| Crystal | Case | Method | Remark | s-projected atomic spin population (PAW sphere) [electrons] | p-orbital spin population in the atom's PAW sphere [electrons] | l = 2 spin population in the atom's PAW augmentation sphere [electrons] |
|---|---|---|---|---|---|---|
| a-In-Zn-O (cation ratio In:Zn = 2:1) | Zn atom (neighbours O at 1.96, 2.02, 2.02 and 2.20 Å; nearest metal Zn at 2.81 Å; 2.32 Å from the defect) at an O vacancy (charge +1; the missing O was bonded to 2 In and 2 Zn; nearest metals In at 1.8 Å, Zn at 2.3 Å, Zn at 2.6 Å, In at 2.6 Å and Zn at 3.3 Å) | r2SCAN meta-GGA | a learned potential made the glass; it may ionize in a larger cell; this form is never the stable one in HSE06 | 0.001 | 0.015 | 0.027 |